Computed values

Q: What does r2SCAN meta-GGA give for Pt in place of Ni at the interface of NiAl(001) on GaAs(001) (1.56×10¹⁴ per cm²) (remark: an idealized interface; this method failed its lab check on Si and Ge)?
A: The E_seg (relative to bulk NiAl) is -0.13 eV and the Schottky barrier height change for electrons relative to the clean interface is -0.04 eV.

Q: What does HSE06 hybrid DFT give for Al(001)/GaAs(001) interface with As termination and Sn on the Ga site (1.56×10¹⁴ per cm²) (remark: the reference site may not be converged; an idealized interface; the same calculation in r2SCAN failed its lab check on Si and Ge)?
A: The E_seg (relative to bulk GaAs) is -0.84 eV.

Task: estimate the r2SCAN meta-GGA result for interstitial O at the Al(001)/Ge(001) interface (1.55×10¹⁴ per cm²) (remark: an idealized interface; this method failed its lab check).
Answer: E(impurity at interface) − E(impurity in bulk Ge) -2.37 eV, E(impurity at interface) − E(impurity in bulk Al) -0.07 eV, solute energy difference (aluminum interior minus germanium interior) -2.30 eV and Schottky barrier height change for electrons relative to the clean interface 0.03 eV

Task: estimate the r2SCAN meta-GGA result for gallium replacing germanium or silicon at the interface between the Ge layer and the Si0.25Ge0.75(001) substrate (1.59×10¹⁴ per cm²) (remark: the alloy is an ordered stand-in).
Answer: E_seg (relative to bulk Si0.25Ge0.75) -0.11 eV, E(impurity at interface) − E(impurity in bulk Ge) 0.03 eV and partition energy ΔE (in Ge − in Si0.25Ge0.75) -0.14 eV

Task: estimate the r2SCAN meta-GGA result for interfacial Cl interstitial in the C49-TiSi2(131)/Si(111) contact (1.3×10¹⁴ per cm²) (remark: another sort of site lies lower; a lone dopant may differ; an idealized interface; this method failed its lab check).
Answer: E(impurity at interface) − E(impurity in bulk Si) -2.30 eV, E_seg (bulk C49-TiSi2 → interface) -5.53 eV, energy of the impurity in bulk C49-TiSi2 with respect to bulk silicon 3.23 eV and Schottky barrier height change for electrons relative to the clean interface -0.37 eV

Task: estimate the r2SCAN meta-GGA result for germanium substituted for aluminum or gallium at the interface between Al0.25Ga0.75As and the GaAs(001) substrate (0.78×10¹⁴ per cm²).
Answer: E_seg (relative to bulk GaAs) 0.00 eV and E_seg (relative to bulk Al0.25Ga0.75As) 0.00 eV

Task: estimate the HSE06 hybrid DFT result for TiN(001) film on InP(001) substrate, Pt on the Ti site at the interface (1.43×10¹⁴ per cm²) (remark: the contact is strongly strained; an idealized interface; the same calculation in r2SCAN failed its lab check on Si and Ge).
Answer: E_seg (relative to bulk TiN) -4.49 eV

Task: estimate the r2SCAN meta-GGA result for H (interstitial) at the boundary between the Si0.5Ge0.5 layer and the underlying Ge(001) (0.78×10¹⁴ per cm²) (remark: the alloy is an ordered stand-in).
Answer: E(impurity at interface) − E(impurity in bulk Ge) -0.15 eV and E_seg (relative to bulk Si0.5Ge0.5) 0.04 eV

Q: What does r2SCAN meta-GGA give for hydrogen interstitial at the interface between CoSi2(001) and Si(001), with half an atomic layer of cobalt (1.69×10¹⁴ per cm²) (remark: the contact is strongly strained; an idealized interface; this method failed its lab check)?
A: The E(impurity at interface) − E(impurity in bulk Si) is -1.90 eV, the E_seg (relative to bulk CoSi2) is -1.01 eV and the partitioning energy (bulk CoSi2 minus bulk Si) is -0.89 eV.

Q: What does HSE06 hybrid DFT give for sulfur substituted for arsenic or phosphorus at the interface between In0.5Ga0.5P and the GaAs(001) substrate (1.56×10¹⁴ per cm²)?
A: The E_seg (relative to bulk GaAs) is -0.18 eV, the E_seg (relative to bulk In0.5Ga0.5P) is 0.01 eV and the impurity transfer energy from bulk GaAs to bulk In0.5Ga0.5P is -0.19 eV.

Task: estimate the r2SCAN meta-GGA result for In_Si substitutional impurity at the WSi2(110)∥Si(001) interface (1.12×10¹⁴ per cm²) (remark: an idealized interface; this method failed its lab check).
Answer: E(impurity at interface) − E(impurity in bulk Si) -1.18 eV, E_seg (relative to bulk WSi2) -2.21 eV, partitioning energy (bulk WSi2 minus bulk Si) 1.04 eV and Schottky barrier height change for electrons relative to the clean interface -0.06 eV

Task: estimate the r2SCAN meta-GGA result for In0.25Ga0.75N on GaN(0001) with F incorporated interstitially at the interface (0.95×10¹⁴ per cm²).
Answer: E_seg (relative to bulk GaN) -0.58 eV and E_seg (relative to bulk In0.25Ga0.75N) 0.06 eV

Q: What does HSE06 hybrid DFT give for untwinned (type-A) NiSi2(111)/Si(111) heterointerface with As atoms occupying Si sites (1.95×10¹⁴ per cm²) (remark: an idealized interface; the same calculation in r2SCAN failed its lab check)?
A: The E(impurity at interface) − E(impurity in bulk Si) is -0.53 eV, the E_seg (relative to bulk NiSi2) is -0.79 eV, the partitioning energy (bulk NiSi2 minus bulk Si) is 0.26 eV and the Schottky barrier height change for electrons relative to the clean interface is -0.66 eV.

Q: What does HSE06 hybrid DFT give for Ti5Si3(0001)//Si0.5Ge0.5(111) interface, B on Ge/Si site (1.88×10¹⁴ per cm²) (remark: another sort of site lies lower; the contact is strongly strained; the reference site may not be converged; an idealized interface; the same calculation in r2SCAN failed its lab check)?
A: The E_seg (relative to bulk Si0.5Ge0.5) is -1.50 eV, the E_seg (relative to bulk Ti5Si3) is -2.30 eV and the impurity transfer energy from bulk Si0.5Ge0.5 to bulk Ti5Si3 is 0.80 eV.

Q: What does r2SCAN meta-GGA give for an interfacial S_Ge or S_Si defect in the Si0.5Ge0.5/Si(111) heterostructure (1.95×10¹⁴ per cm²) (remark: the alloy is an ordered stand-in)?
A: The E(impurity at interface) − E(impurity in bulk Si) is -0.07 eV, the E_seg (relative to bulk Si0.5Ge0.5) is -0.17 eV and the partitioning energy (bulk Si0.5Ge0.5 minus bulk Si) is 0.10 eV.

Task: estimate the r2SCAN meta-GGA result for Te in place of As at the interface of Au(001) on GaAs(001) (1.56×10¹⁴ per cm²) (remark: the reference site may not be converged; a lone dopant may differ; an idealized interface; this method failed its lab check on Si and Ge).
Answer: E_seg (relative to bulk GaAs) -1.05 eV

Q: What does r2SCAN meta-GGA give for the Ge/Si(111) heterostructure with an interfacial Ge or Si atom replaced by Be (1.95×10¹⁴ per cm²)?
A: The E(impurity at interface) − E(impurity in bulk Si) is -1.15 eV, the E(impurity at interface) − E(impurity in bulk Ge) is 0.19 eV and the solute energy difference (germanium interior minus silicon interior) is -1.35 eV.

Task: estimate the HSE06 hybrid DFT result for Cu as an interstitial at the interface of Ge on Si0.25Ge0.75(001) (1.59×10¹⁴ per cm²) (remark: another sort of site lies lower; the alloy is an ordered stand-in).
Answer: E_seg (relative to bulk Si0.25Ge0.75) 0.01 eV, E(impurity at interface) − E(impurity in bulk Ge) -0.10 eV and partition energy ΔE (in Ge − in Si0.25Ge0.75) 0.11 eV

Q: What does HSE06 hybrid DFT give for P substituting for As at the In0.25Ga0.75As/GaAs(001) heterointerface (1.56×10¹⁴ per cm²)?
A: The E_seg (relative to bulk GaAs) is -0.01 eV, the E_seg (relative to bulk In0.25Ga0.75As) is 0.00 eV, the impurity transfer energy from bulk GaAs to bulk In0.25Ga0.75As is -0.01 eV and the change in the band offsets of In0.25Ga0.75As relative to GaAs is 0.00 eV.

Q: What does r2SCAN meta-GGA give for Tl in place of Ge or Si at the interface of Ge on Si(111) (1.95×10¹⁴ per cm²)?
A: The E(impurity at interface) − E(impurity in bulk Si) is -0.32 eV, the E(impurity at interface) − E(impurity in bulk Ge) is 0.05 eV and the solute energy difference (germanium interior minus silicon interior) is -0.37 eV.

Q: What does r2SCAN meta-GGA give for an interfacial Te_Ge or Te_Si defect in the Si0.75Ge0.25/Si(001) heterostructure (1.69×10¹⁴ per cm²) (remark: the alloy is an ordered stand-in)?
A: The E(impurity at interface) − E(impurity in bulk Si) is -0.05 eV, the E_seg (relative to bulk Si0.75Ge0.25) is -0.03 eV and the partitioning energy (bulk Si0.75Ge0.25 minus bulk Si) is -0.01 eV.

Q: What does HSE06 hybrid DFT give for interfacial Se occupying the N site at the Pt(311)/GaN(10-10) contact (2.02×10¹⁴ per cm²) (remark: the reference site may not be converged; a lone dopant may differ; an idealized interface; the same calculation in r2SCAN failed its lab check on Si and Ge)?
A: The E_seg (relative to bulk GaN) is -3.20 eV.

Q: What does r2SCAN meta-GGA give for As in place of Si at the interface of Y3Si5(0001) on Si(111) (0.65×10¹⁴ per cm²) (remark: an idealized interface; this method failed its lab check)?
A: The E(impurity at interface) − E(impurity in bulk Si) is -0.78 eV, the E_seg (relative to bulk Y3Si5) is 0.30 eV and the Schottky barrier height change for electrons relative to the clean interface is 0.00 eV.

Task: estimate the r2SCAN meta-GGA result for As substituting for P at the In0.5Al0.5P/In0.5Ga0.5P(001) heterointerface (0.78×10¹⁴ per cm²).
Answer: E_seg (relative to bulk In0.5Ga0.5P) 0.00 eV, E_seg (relative to bulk In0.5Al0.5P) -0.05 eV and change in the band offsets of In0.5Al0.5P relative to In0.5Ga0.5P 0.00 eV

Task: estimate the HSE06 hybrid DFT result for substitutional As at the SiO2/Si(110) interface, Si site, abrupt interface model (1.59×10¹⁴ per cm²) (remark: a nearly equal site gives another shift; an idealized interface; this method failed its lab check).
Answer: E(impurity at interface) − E(impurity in bulk Si) 0.03 eV

Task: estimate the HSE06 hybrid DFT result for tin substituted for gallium or indium at the interface between In0.25Ga0.75As and the GaAs(001) substrate (1.56×10¹⁴ per cm²).
Answer: E_seg (relative to bulk GaAs) -0.07 eV, E_seg (relative to bulk In0.25Ga0.75As) 0.06 eV and impurity transfer energy from bulk GaAs to bulk In0.25Ga0.75As -0.13 eV

Task: estimate the r2SCAN meta-GGA result for Te in place of Si at the interface of CoSi2(001) on Si(001), sevenfold (0.84×10¹⁴ per cm²) (remark: the contact is strongly strained; an idealized interface; this method failed its lab check).
Answer: E(impurity at interface) − E(impurity in bulk Si) -1.36 eV and E_seg (relative to bulk CoSi2) -1.05 eV

Q: What does r2SCAN meta-GGA give for TiN(001) film on InP(001) substrate, Al on the In site at the interface (1.43×10¹⁴ per cm²) (remark: an idealized interface; this method failed its lab check on Si and Ge)?
A: The E_seg (relative to bulk InP) is -0.20 eV.

Q: What does HSE06 hybrid DFT give for substitutional Sc on the Ti site at the TiSi(111)/Si(001) interface (1.12×10¹⁴ per cm²) (remark: an idealized interface; the same calculation in r2SCAN failed its lab check)?
A: The E_seg (relative to bulk TiSi) is -0.74 eV and the Schottky barrier height change for electrons relative to the clean interface is 0.02 eV.

Q: What does r2SCAN meta-GGA give for interstitial chlorine impurity at the interface between SiO2 and 4H-SiC(0001) (1.74×10¹⁴ per cm²) (remark: a nearly equal site gives another shift; an idealized interface; this method failed its lab check)?
A: The segregation energy E_seg referenced to 4H-SiC bulk (negative = favors interface) is -5.77 eV and the upward shift of the SiO2 band edges relative to those of SiC caused by the dopant is -0.07 eV.

Task: estimate the r2SCAN meta-GGA result for Hf in place of Si at the interface of SiO2 on Si(001), abrupt model (1.69×10¹⁴ per cm²) (remark: an idealized interface; this method failed its lab check).
Answer: E(impurity at interface) − E(impurity in bulk Si) -3.91 eV and upward shift of the SiO2 band edges relative to silicon caused by the dopant -0.37 eV

Q: What does HSE06 hybrid DFT give for As_Si substitutional impurity at the WSi2(110)∥Si(111) interface (1.95×10¹⁴ per cm²) (remark: the contact is strongly strained; an idealized interface; the same calculation in r2SCAN failed its lab check)?
A: The E(impurity at interface) − E(impurity in bulk Si) is -0.63 eV, the E_seg (relative to bulk WSi2) is -1.43 eV and the partitioning energy (bulk WSi2 minus bulk Si) is 0.80 eV.